1. Sb1 Se1 Th1 (P4/nmm, #129): r²SCAN magnetization M 0.0 μ_B/atom
2. LuCoO3 perovskite (Pnma): r²SCAN magnetization M 0.0 μ_B/atom
3. Au2 Ba1 (Fm-3m, #225): r2SCAN+rVV10 magnetization M 0.0 μ_B/atom
4. Cr1 F6 K1 Pb1 (F-43m, #216): r2SCAN+U (remark: the magnetic order is undecided) magnetization M 0.3 μ_B/atom
5. Co2 Hf2 O11 Ta2 (P-1, #2): GGA-PBE magnetization M 0.0 μ_B/atom
6. Gd1 H4 Rh3 (Pm-3n, #223): r²SCAN magnetization M 0.9 μ_B/atom
7. GeSi2O6 (I212121): GGA-PBE magnetization M 0.0 μ_B/atom
8. Ca2Fe3Sb2O12 (C2/m): r2SCAN+U magnetization M 0.0 μ_B/atom